{"formula": "6.25 cat.% Y + 3.12 cat.% Ge co-doped tetragonal ZrO₂ (P42/nmc) with compensating O vacancies on 1.56% of O sites", "case": "fully relaxed, single Zr₂₉Y₂GeO₆₃ SQS", "xc": "r²SCAN+rVV10", "remark": "this method missed its lab check", "relative energy with respect to the ferroelectric Pca2_1 phase [meV per formula unit]": -27.6}
{"formula": "monoclinic (P21/c) ZrO2 with Ti on 25% of the cation sites", "case": "stress-free, one quasi-random Zr24Ti8O64 cell", "xc": "r2SCAN", "remark": "not checked against measurements", "relative energy with respect to the ferroelectric Pca2_1 phase [meV per formula unit]": -55.1}
{"formula": "vacancy-compensated Gd-doped Hf₀.₅Zr₀.₅O₂ (monoclinic, P21/c) with 6.25% Gd on cation sites and 1.56% vacancies on O sites", "case": "fully relaxed, single Hf₁₅Zr₁₅Gd₂O₆₃ SQS", "xc": "r²SCAN+rVV10", "remark": "not checked against measurements", "relative energy with respect to the ferroelectric Pca2_1 phase [meV per formula unit]": -24.8}
{"formula": "gadolinium and niobium co-doped ZrO₂, antipolar orthorhombic phase (Pbca), at 12.5% and 12.5% of cation sites, respectively", "case": "fully relaxed, single Zr₂₄Gd₄Nb₄O₆₄ SQS", "xc": "PBEsol", "remark": "not checked against measurements", "relative energy with respect to the ferroelectric Pca2_1 phase [meV per formula unit]": -6.7}
{"formula": "Ga-Ta co-doped m-Hf₀.₅Zr₀.₅O₂ (P21/c), 3.12 cat% Ga and 3.12 cat% Ta", "case": "fully relaxed, single Hf₁₅Zr₁₅GaTaO₆₄ SQS", "xc": "LDA", "remark": "not checked against measurements", "relative energy with respect to the ferroelectric Pca2_1 phase [meV per formula unit]": -44.0}
{"formula": "HfO₂ in the antipolar orthorhombic phase, space group Pbca (No. 61)", "case": "σ = 0", "xc": "HSE06 on r²SCAN+rVV10 geometries", "remark": "not checked against measurements", "relative energy with respect to the ferroelectric Pca2_1 phase [meV per formula unit]": -13.4}
{"formula": "tetragonal (P42/nmc) ZrO2 with La on 3.12% of the cation sites, Y on 3.12% of the cation sites and compensating vacancies on 1.56% of the O sites", "case": "stress-free, one quasi-random Zr30LaYO63 cell", "xc": "LDA", "remark": "the same calculation in r2SCAN+rVV10 missed its lab check", "relative energy with respect to the ferroelectric Pca2_1 phase [meV per formula unit]": -14.6}
{"formula": "t-phase ZrO₂ (space group P42/nmc) with 18.8 cation% Ce", "case": "fully relaxed, single Zr₂₆Ce₆O₆₄ SQS", "xc": "r2SCAN", "remark": "the same calculation in r2SCAN+rVV10 missed its lab check", "relative energy with respect to the ferroelectric Pca2_1 phase [meV per formula unit]": -1.2}
{"formula": "Pbcn-phase HfO₂ supercell with 6.25 La and 6.25 Al substituents per 100 cation sites and 3.12 charge-compensating vacancies per 100 O sites", "case": "fully relaxed, single Hf₂₈La₂Al₂O₆₂ SQS", "xc": "HSE06 on r²SCAN+rVV10 geometries", "remark": "not checked against measurements; the polar phase is strongly distorted", "relative energy with respect to the ferroelectric Pca2_1 phase [meV per formula unit]": -0.8}
{"formula": "t-ZrO₂:Dy (P42/nmc) with 12.5% Dy on the cation sublattice and 3.12% charge-compensating V_O on the O sublattice", "case": "fully relaxed, single Zr₂₈Dy₄O₆₂ SQS", "xc": "LDA", "remark": "the same calculation in r2SCAN+rVV10 missed its lab check; a more distorted form of the stress-free polar phase is lower", "relative energy with respect to the ferroelectric Pca2_1 phase [meV per formula unit]": -72.6}
{"formula": "antipolar Pbca HfO₂ co-doped with 12.5% Gd and 6.25% Ti on the cation sublattice and charge-compensated by 3.12% vacancies on the O sublattice", "case": "fully relaxed, single Hf₂₆Gd₄Ti₂O₆₂ SQS", "xc": "HSE06 on r²SCAN+rVV10 geometries", "remark": "not checked against measurements; the polar phase is strongly distorted", "relative energy with respect to the ferroelectric Pca2_1 phase [meV per formula unit]": -9.8}
{"formula": "12.5 cat.% Gd + 6.25 cat.% Ce co-doped tetragonal Hf₀.₅Zr₀.₅O₂ (P42/nmc) with compensating O vacancies on 3.12% of O sites", "case": "fully relaxed, single Hf₁₃Zr₁₃Gd₄Ce₂O₆₂ SQS", "xc": "HSE06 on r²SCAN+rVV10 geometries", "remark": "the same calculation in r2SCAN+rVV10 missed its lab check; the polar phase is strongly distorted; a more distorted form of the stress-free polar phase is lower; the tetragonal cell is distorted, and is tetragonal only on average; nearer to cubic than to tetragonal", "relative energy with respect to the ferroelectric Pca2_1 phase [meV per formula unit]": -30.5}
{"formula": "Fe:HfO₂ in the non-polar Pbcn phase, with Fe on 12.5% of cation sites and compensating V_O on 3.12% of O sites", "case": "fully relaxed, single Hf₂₈Fe₄O₆₂ SQS", "xc": "PBEsol", "remark": "not checked against measurements", "relative energy with respect to the ferroelectric Pca2_1 phase [meV per formula unit]": 47.7}
{"formula": "m-phase HfO₂ (P21/c), Sc dopant at 6.25% of cation sites, O vacancies at 1.56% (charge-compensating) and 3.12% (uncompensated) of O sites", "case": "fully relaxed, single Hf₃₀Sc₂O₆₁ SQS", "xc": "PBEsol", "remark": "not checked against measurements", "relative energy with respect to the ferroelectric Pca2_1 phase [meV per formula unit]": -47.6}
{"formula": "m-phase ZrO₂ (space group P21/c) with 12.5% Ce on the cation sublattice in a clustered, adjacent-site configuration", "case": "fully relaxed Zr₂₈Ce₄O₆₄ supercell", "xc": "LDA", "remark": "not checked against measurements", "relative energy with respect to the ferroelectric Pca2_1 phase [meV per formula unit]": -10.7}
{"formula": "monoclinic (P21/c) Hf0.5Zr0.5O2 with Al on 12.5% of the cation sites, Ge on 6.25% of the cation sites and compensating vacancies on 3.12% of the O sites", "case": "stress-free, one quasi-random Hf13Zr13Al4Ge2O62 cell", "xc": "LDA", "remark": "not checked against measurements; the polar phase is strongly distorted", "relative energy with respect to the ferroelectric Pca2_1 phase [meV per formula unit]": -70.6}
{"formula": "vacancy-compensated Be-doped Hf₀.₅Zr₀.₅O₂ (monoclinic, P21/c) with 3.12% Be on cation sites and 1.56% vacancies on O sites", "case": "fully relaxed, single Zr₁₆Hf₁₅BeO₆₃ SQS", "xc": "LDA", "remark": "not checked against measurements", "relative energy with respect to the ferroelectric Pca2_1 phase [meV per formula unit]": -44.8}
{"formula": "gadolinium-doped HfO₂, antipolar orthorhombic phase (Pbca), 6.25% of cation sites doped, 1.56% of oxygen sites vacant as compensation", "case": "fully relaxed, single Hf₃₀Gd₂O₆₃ SQS", "xc": "r2SCAN", "remark": "not checked against measurements", "relative energy with respect to the ferroelectric Pca2_1 phase [meV per formula unit]": -12.5}
{"formula": "indium and tantalum co-doped Hf₀.₅Zr₀.₅O₂, antipolar orthorhombic phase (Pbca), at 12.5% and 12.5% of cation sites, respectively", "case": "fully relaxed, single Hf₁₂Zr₁₂In₄Ta₄O₆₄ SQS", "xc": "PBEsol", "remark": "not checked against measurements", "relative energy with respect to the ferroelectric Pca2_1 phase [meV per formula unit]": -12.6}
{"formula": "t-phase HfO₂ (space group P42/nmc) with 6.25 cation% Te", "case": "fully relaxed, single Hf₃₀Te₂O₆₄ SQS", "xc": "LDA", "remark": "the same calculation in r2SCAN+rVV10 missed its lab check; the tetragonal cell is distorted, and is tetragonal only on average", "relative energy with respect to the ferroelectric Pca2_1 phase [meV per formula unit]": 72.6}
{"formula": "Al,F-codoped t-HfO₂ (P42/nmc) with 6.25% Al on the cation sublattice and 3.12% F on the anion sublattice", "case": "fully relaxed, single Hf₃₀Al₂O₆₂F₂ SQS", "xc": "r²SCAN+rVV10", "remark": "this method missed its lab check", "relative energy with respect to the ferroelectric Pca2_1 phase [meV per formula unit]": 39.2}
{"formula": "dysprosium-doped ZrO₂, antipolar orthorhombic phase (Pbca), 6.25% of cation sites doped, 1.56% of oxygen sites vacant as compensation", "case": "fully relaxed, single Zr₃₀Dy₂O₆₃ SQS", "xc": "r²SCAN+rVV10", "remark": "not checked against measurements", "relative energy with respect to the ferroelectric Pca2_1 phase [meV per formula unit]": -8.8}
{"formula": "3.12 cat.% Y + 3.12 cat.% Gd co-doped tetragonal Hf₀.₅Zr₀.₅O₂ (P42/nmc) with compensating O vacancies on 1.56% of O sites", "case": "fully relaxed, single Hf₁₅Zr₁₅YGdO₆₃ SQS", "xc": "r²SCAN+rVV10", "remark": "this method missed its lab check", "relative energy with respect to the ferroelectric Pca2_1 phase [meV per formula unit]": 20.0}
{"formula": "Pbcn-phase HfO₂ supercell with 3.12 Al and 3.12 Sc substituents per 100 cation sites and 1.56 charge-compensating vacancies per 100 O sites", "case": "fully relaxed, single Hf₃₀AlScO₆₃ SQS", "xc": "HSE06 on r²SCAN+rVV10 geometries", "remark": "not checked against measurements", "relative energy with respect to the ferroelectric Pca2_1 phase [meV per formula unit]": -3.2}
{"formula": "vacancy-compensated Er-doped Hf₀.₅Zr₀.₅O₂ (monoclinic, P21/c) with 18.8% Er on cation sites and 4.69% vacancies on O sites", "case": "fully relaxed, single Hf₁₃Zr₁₃Er₆O₆₁ SQS", "xc": "r²SCAN+rVV10", "remark": "not checked against measurements; the polar phase is strongly distorted; a more distorted form of the stress-free polar phase is lower", "relative energy with respect to the ferroelectric Pca2_1 phase [meV per formula unit]": -9.8}
{"formula": "tetragonal (P42/nmc) HfO2 with Al on 6.25% of the cation sites, Sc on 6.25% of the cation sites and compensating vacancies on 3.12% of the O sites", "case": "stress-free, one quasi-random Hf28Al2Sc2O62 cell", "xc": "PBEsol", "remark": "the same calculation in r2SCAN+rVV10 missed its lab check; the tetragonal cell is distorted, and is tetragonal only on average", "relative energy with respect to the ferroelectric Pca2_1 phase [meV per formula unit]": -17.6}
{"formula": "monoclinic Hf₀.₅Zr₀.₅O₂, space group P21/c, with Ti substituted on 6.25% of the cation sublattice", "case": "fully relaxed, single Hf₁₅Zr₁₅Ti₂O₆₄ SQS", "xc": "r²SCAN+rVV10", "remark": "not checked against measurements", "relative energy with respect to the ferroelectric Pca2_1 phase [meV per formula unit]": -42.2}
{"formula": "non-polar orthorhombic (Pbcn) HfO2 with Si on 6.25% of the cation sites", "case": "stress-free, one quasi-random Hf30Si2O64 cell", "xc": "PBEsol", "remark": "not checked against measurements", "relative energy with respect to the ferroelectric Pca2_1 phase [meV per formula unit]": 23.7}
{"formula": "tetragonal (P42/nmc) HfO2 with Ca on 6.25% of the cation sites and compensating vacancies on 3.12% of the O sites", "case": "stress-free, one quasi-random Hf30Ca2O62 cell", "xc": "r2SCAN", "remark": "the same calculation in r2SCAN+rVV10 missed its lab check; the tetragonal cell is distorted, and is tetragonal only on average", "relative energy with respect to the ferroelectric Pca2_1 phase [meV per formula unit]": -7.0}
{"formula": "Hf₀.₅Zr₀.₅O₂:Gd,Sc (P21/c monoclinic), Gd on 3.12% and Sc on 3.12% of cation sites, compensating vacancies on 1.56% of O sites", "case": "fully relaxed, single Hf₁₅Zr₁₅GdScO₆₃ SQS", "xc": "LDA", "remark": "not checked against measurements", "relative energy with respect to the ferroelectric Pca2_1 phase [meV per formula unit]": -37.8}
{"formula": "vacancy-compensated Mg-doped HfO₂ (monoclinic, P21/c) with 6.25% Mg on cation sites and 3.12% vacancies on O sites", "case": "fully relaxed, single Hf₃₀Mg₂O₆₂ SQS", "xc": "r²SCAN+rVV10", "remark": "not checked against measurements", "relative energy with respect to the ferroelectric Pca2_1 phase [meV per formula unit]": -47.1}
{"formula": "Al,F-codoped t-Hf₀.₅Zr₀.₅O₂ (P42/nmc) with 3.12% Al on the cation sublattice and 1.56% F on the anion sublattice", "case": "fully relaxed, single Zr₁₆Hf₁₅AlO₆₃F SQS", "xc": "r²SCAN+rVV10", "remark": "this method missed its lab check", "relative energy with respect to the ferroelectric Pca2_1 phase [meV per formula unit]": 39.1}